Simulation summary

At the r2SCAN+U+rVV10 shifted to the HSE06 gap level, Na2MnNpCl8 (P2/m) shows a n (λ = 589 nm, E at 34° to a) of 1.77, a n (λ = 589 nm, E at 37° to c) of 1.83 and an index of refraction for b-polarized light (589 nm) of 1.85.
According to r2SCAN+rVV10 shifted to the HSE06 gap, AcIn2PuTe4 (P2/m) has an index of refraction for b-polarized light (589 nm) of 3.20, a n (λ = 589 nm, E at 6° to a) of 3.26 and a refractive index at 589 nm nearly normal to the ab plane of 3.37.
At the r2SCAN+rVV10 shifted to the HSE06 gap level, C14H36Cd2Cl8N6 (P-1) shows a n (λ = 589 nm, E at 40° to a) of 1.65, a refractive index at 589 nm in a direction 25° from the b axis of 1.65 and a n (λ = 589 nm, E at 43° to c) of 1.66.
At the r2SCAN shifted to the HSE06 gap level, Ac2SbH3 (C2/m) shows an index of refraction for b-polarized light (589 nm) of 3.65, a n (λ = 589 nm, E at 8° to a) of 3.82 and a refractive index at 589 nm nearly normal to the ab plane of 3.87.